First-principles data

The (100) surface of Ca2GeP2 [Cmc21] (5.7 Å film) was studied in MACE-MPA-0 (machine-learned potential), where its surface energy equals 0.7 J/m2. Within HSE, the (110) face of Cu2 Sc3 [No. 123] (9.1 Å slab) (remark: doubtful: it includes the strain energy of another functional's geometry) is found to have a surface energy of 1.3 J/m2. The (101) face of Hf1 Ni5 Sc4 [No. 123] (9.2 Å slab) was studied in MACE-MPA-0 (machine-learned potential), where its surface energy equals 1.6 J/m2. Within GGA-PBEsol, the (110) face of Ag1 Mg1 Pd1 Zr1 [No. 216] (9.3 Å slab) is found to have a surface energy of 1.4 J/m2. The (110) face of calcium squarate [No. 141] (4.9 Å slab) was studied in HSE, where its surface energy equals 0.3 J/m2. The (100) face of ordered Rb0.5K0.5SbS2 [No. 5] (15.2 Å slab) was studied in AM05 (remark: doubtful: it includes the strain energy of another functional's geometry), where its surface energy equals 0.2 J/m2. Within PET-OMAD-S (machine-learned potential), the (11-20) face of Ag1 Ca1 Pd1 Zn1 [No. 160] (4.4 Å slab) is found to have a surface energy of 1.0 J/m2. The (10-10) face of K1 Te2 Y1 [No. 166] (7.7 Å slab) was studied in DFT-LDA (remark: doubtful: it includes the strain energy of another functional's geometry), where its surface energy equals 0.7 J/m2.